{"compound": "Bi2MnTe4", "space_group": "R-3m", "method": "optB88-vdW", "formation enthalpy [eV per atom]": -0.18}
{"compound": "(10-10)-oriented Mn3O6W surface", "space_group": "#148", "method": "r²SCAN+U+rVV10", "E_surf [J/m²]": 1.26}
{"compound": "Cd2GdHg", "space_group": "#63", "method": "r2SCAN", "largest atomic magnetic moment [Bohr magnetons]": 7.19, "μ_0M [T]": 0.00, "absolute value of the spin polarization at E_F [%]": 0.00, "E(lowest non-FM order) − E(FM) [meV per magnetic atom]": -17}
{"compound": "(101)-oriented Cu2GeHgS2Se2 surface", "space_group": "#5", "method": "r2SCAN", "E_surf [J/m²]": 0.41}